Task: estimate the r²SCAN result for Sc$_{2}$PdAu in Fm$\bar{3}$m.
Answer: net magnetic moment μ 0.00 μB/atom

When Ba2NiF6 (tetragonal, I4/mmm) is measured, the ordered moment is 1.9 μB (for Ni, 4.2 K).
Task: estimate the r2SCAN+U+rVV10 result for Ba$_{2}$NiF$_{6}$ in P$\bar{3}$m1 (remark: the magnetic order is undecided).
Answer: largest local moment 1.74 Bohr magnetons, volume magnetization μ$_{0M}$ 0.00 T and FM stabilisation energy against the most favourable competing order 0.0 meV per magnetic atom

Task: estimate the r2SCAN+rVV10 result for CsZr$_{6}$GaSi$_{9}$Te$_{2}$ in P$\bar{4}$m2.
Answer: shear modulus of elasticity 68 GPa and E-modulus 165 GPa

Q: What does HSE06 give for Gd2Te2Se in R-3m?
A: The calculated E$_{g}$ is 1.56 eV.

Q: What does HSE06 give for Zn$_{5}$In$_{4}$Ga$_{4}$S$_{17}$ in I$\bar{4}$?
A: The calculated E$_{g}$ is 2.61 eV.

Q: What does r²SCAN give for orthorhombic tungsten phosphide?
A: The shear modulus of elasticity is 129 GPa and the E-modulus is 326 GPa.

Task: estimate the r2SCAN+rVV10 result for Sr5Nb2O10 in P21.
Answer: volume per atom 15.2 Å³ per atom

Task: estimate the RPBE result for B6Co12GaInNaNi8 in F-43m, #216 (remark: on (111)).
Answer: potential of zero charge (RPBE) -0.57 V and C$_{dl}$ (RPBE) 14.3 μF/cm²